Computed values

At the r²SCAN level, the (102) surface of LiTa3Ru4 (I4/mmm) shows a surface energy per unit area of 2.95 J m⁻².
At the r²SCAN level, the (3-2-12) facet of ZnPt7Y6 (#148) shows a surface energy per unit area of 1.08 J m⁻².
At the r²SCAN level, the (111) facet of NaKB2Te2O10 (#5) (remark: perhaps lowered by a distortion) shows a surface energy per unit area of 0.48 J m⁻².
At the r²SCAN level, the (10-12) facet of Sn4Ni (#152) (no spin) shows a surface energy per unit area of 0.43 J m⁻².
At the r²SCAN level, the (0001) facet of MoTa2BaO6 (#189) (remark: may be polar) shows a surface energy per unit area of 1.38 J m⁻².
According to r²SCAN, the (010) facet of PbRb2S3 (#12) has a surface energy per unit area of 0.13 J m⁻².
At the r2SCAN+rVV10 level, the (211) facet of magnesium indium selenide (#82) shows a surface energy per unit area of 0.61 J m⁻².
According to r2SCAN+rVV10, the (120) surface of RhPd4Ga2Ge (Pbam) has a surface energy per unit area of 1.62 J m⁻².
At the r²SCAN level, the (110) facet of IrRuTaMg (#216) shows a surface energy per unit area of 2.64 J m⁻².
According to r2SCAN+rVV10, the (001) facet of tellurium dioxide (#92) has a surface energy per unit area of 0.56 J m⁻².
According to r²SCAN, the (001) facet of Ir2Sc3Ca4O4 (#139) has a surface energy per unit area of 0.55 J m⁻².
At the r²SCAN level, the (001) facet of Ni2ThSi2 (#139) (no spin) shows a surface energy per unit area of 1.91 J m⁻².
At the r²SCAN level, the (210) facet of silicon diselenide (#72) shows a surface energy per unit area of 0.04 J m⁻².
According to r²SCAN, the (01-12) facet of VBeLiO4 (#146) has a surface energy per unit area of 0.90 J m⁻².
According to r²SCAN, the (11-20) facet of Ca7BaN4Br4 (#160) has a surface energy per unit area of 0.58 J m⁻².
According to r²SCAN, the (121) facet of MoTiN2 (#44) has a surface energy per unit area of 3.02 J m⁻².
At the r²SCAN level, the (100) facet of SnRhBr5 (#4) shows a surface energy per unit area of 0.03 J m⁻².
At the r2SCAN+U+rVV10 level, the (101) facet of Cu2BiO4 (#88) (remark: may be polar) shows a surface energy per unit area of 1.27 J m⁻².
At the r²SCAN level, the (0001) facet of Au2Hf3C2 (#166) shows a surface energy per unit area of 0.92 J m⁻².
According to r2SCAN+rVV10, the (102) facet of Ba4LiNa3Te4F4 (#111) has a surface energy per unit area of 0.57 J m⁻².
According to r²SCAN, the (103) facet of BePd2Li2 (#6) has a surface energy per unit area of 1.11 J m⁻².
At the r²SCAN level, the (111) surface of AgCuI2 (I-42d) shows a surface energy per unit area of 0.13 J m⁻².
According to r2SCAN+rVV10, the (111) facet of Bi4RhNi (#14) (no spin) has a surface energy per unit area of 0.69 J m⁻².
At the r2SCAN+rVV10 level, the (1-10) facet of Se5S (#1) shows a surface energy per unit area of 0.21 J m⁻².
At the r2SCAN+rVV10 level, the (100) facet of yttrium metaborate (#15) shows a surface energy per unit area of 0.49 J m⁻².
According to r2SCAN+rVV10, the (010) facet of SnHgAg2SeS3 (#8) (remark: perhaps lowered by a distortion) has a surface energy per unit area of 0.48 J m⁻².
According to r2SCAN+rVV10, the (001) facet of In2SbSe2 (#12) has a surface energy per unit area of 0.49 J m⁻².
At the r²SCAN level, the (011) facet of Hg2Mg2Ag3Tl5Na2S14 (#21) shows a surface energy per unit area of 0.38 J m⁻².
According to r²SCAN, the (110) surface of Ni20Ga3B6 (Fm-3m) (no spin) has a surface energy per unit area of 2.43 J m⁻².
At the r2SCAN+rVV10 level, the (102) facet of Ir2Sb2TeS (#4) shows a surface energy per unit area of 0.92 J m⁻².
At the r2SCAN+rVV10 level, the (121) facet of Al9InMg5Te20 (#82) shows a surface energy per unit area of 0.51 J m⁻².
According to r2SCAN+rVV10, the (310) facet of TiTl4O4 (#82) has a surface energy per unit area of 0.29 J m⁻².